SrGdCuTeS₂ in Cmcm, no. 63 | r²SCAN+rVV10 | formation energy -1.7 eV/atom
iron cobalt boride (FeCo₃B₄) in Pm, no. 6 | DFT-r2SCAN | formation energy -0.3 eV/atom